At the r2SCAN level, rhombohedral VHf4CN4 (R3m) (remark: doubtful: it includes the strain energy of another functional's geometry) shows a formation energy of -1.66 eV per atom.